crystal & functional & remark & result \\
\hline
Zn$_{0.8}$Si$_{0.2}$O$_{1.2}$ glass & r²SCAN+rVV10 & a learned potential made the glass & harmonic heat capacity (100 K) 0.248 J/(g K); harmonic heat capacity (150 K) 0.350 J/(g K); harmonic heat capacity (200 K) 0.428 J/(g K); harmonic heat capacity (250 K) 0.487 J/(g K); harmonic heat capacity (300 K) 0.532 J/(g K); harmonic heat capacity (400 K) 0.591 J/(g K) \\
Ge$_{23}$S$_{24}$Sb$_6$Se$_{47}$ glass & r²SCAN+rVV10 & a learned potential made the glass & harmonic heat capacity (500 K) 0.352 J/(g K); harmonic heat capacity (600 K) 0.355 J/(g K) \\
glassy B$_{12}$Fe$_{82}$Ta$_6$ & DFT (r2SCAN) & a learned potential made the glass & harmonic heat capacity (500 K) 0.410 J/(g K); harmonic heat capacity (600 K) 0.416 J/(g K) \\
O$_{0.5714}$Al$_{0.2857}$Mg$_{0.1429}$ glass & r²SCAN+rVV10 & a learned potential made the glass & harmonic heat capacity (100 K) 0.245 J/(g K); harmonic heat capacity (150 K) 0.429 J/(g K); harmonic heat capacity (200 K) 0.588 J/(g K); harmonic heat capacity (250 K) 0.717 J/(g K); harmonic heat capacity (300 K) 0.818 J/(g K); harmonic heat capacity (400 K) 0.955 J/(g K) \\
Al$_{0.61}$Nb$_{0.39}$O$_{1.89}$ glass & r²SCAN+rVV10 & a learned potential made the glass & harmonic heat capacity (500 K) 0.741 J/(g K); harmonic heat capacity (600 K) 0.776 J/(g K) \\
glassy Al$_{18}$Ti$_{19}$W$_{63}$ & DFT (r2SCAN) & a learned potential made the glass; some cells are partly ordered & harmonic heat capacity (100 K) 0.117 J/(g K); harmonic heat capacity (150 K) 0.148 J/(g K); harmonic heat capacity (200 K) 0.164 J/(g K); harmonic heat capacity (250 K) 0.173 J/(g K); harmonic heat capacity (300 K) 0.178 J/(g K); harmonic heat capacity (400 K) 0.184 J/(g K) \\
Ti$_{0.56}$Al$_{0.44}$O$_{1.78}$ glass & r²SCAN+rVV10 & a learned potential made the glass & harmonic heat capacity (500 K) 0.885 J/(g K); harmonic heat capacity (600 K) 0.925 J/(g K) \\
glassy Cu$_{0.5}$Nb$_{0.125}$Ni$_{0.125}$Ti$_{0.125}$Zr$_{0.125}$ & DFT (r2SCAN) & a learned potential made the glass & harmonic heat capacity (500 K) 0.358 J/(g K); harmonic heat capacity (600 K) 0.361 J/(g K) \\